PBE gives CaFe₂P₂ (calcium iron phosphide) (I4/mmm) a magnetization M of 0.00 Bohr magnetons per atom.